First-principles data

crystal & case & functional & remark & initial-state contribution to the In 1s binding energy shift from the average over In atoms in the defect-free film [eV] & initial-state chemical shift of the In 1s XPS binding energy from the same atom's defect-free value [eV] \\
\hline
In-Ga-O in the amorphous phase (In:Ga at. ratio 2:1) & In atom (bonded to 5 O; 3.95 Å from the defect) at an O vacancy holding one H (charge -1; as H on metal; the missing O was bonded to 2 In and 2 Ga; nearest metals In at 1.6 Å, In at 2.0 Å, Ga at 2.2 Å, Ga at 3.0 Å and Ga at 3.3 Å) & r²SCAN & not checked against measurements; a learned potential made the glass; it may ionize in a larger cell; metals trap two of the electrons, and in HSE06 such forms are almost never as stable as charge +1; includes a lasting rearrangement of the glass; without the cell's charged background, about 0.2 eV higher per unit of positive charge; with the core hole its sign may differ & 0.24 & -0.34 \\